Calculated properties

[DFT (r2SCAN)] LaPdAu4 [F-43m, #216]: unscreened plasma frequency = 4.35 eV, rms Fermi velocity ⟨v_F²⟩^(1/2) = 4.83 ×10⁵ m/s, ρλ = 14.3 ×10⁻¹⁶ Ω m²